Formula; Space group; Case; Functional; Largest moment of an atom by PBEsol+U+V [μB]
Fe₂W₃O₈; #9; element: Fe; PBEsol+U+V (U and V by linear response); 3.42